Calculated properties

| formula | space group | system | functional | remark | result |
|---|---|---|---|---|---|
| α-Al$_{2}$O$_{3}$ | R-3c | La incorporated on the Al sublattice, charge +2, spin 1, about C1 symmetry, nucleus: Al with 6 O at 1.84 to 1.98 Å, 1.88 Å from the atom with the most spin | r2SCAN on HSE06 geometries | the sign means little, as η is near 1 | quadrupole coupling eQVzz/h of ²⁷Al 1.43 MHz |
| wurtzite AlN | P6$_{3}$mc | P incorporated on the N sublattice, charge +3, spin 1/2, about C1 symmetry, nucleus: Al with 4 N at 1.87 to 1.91 Å, 4.97 Å from the atom with the most spin | PBEsol on HSE06 geometries | a lower, rearranged state exists | quadrupole coupling eQVzz/h of ²⁷Al -3.58 MHz; net spin on the atom (in its Voronoi cell) 0.008 electrons |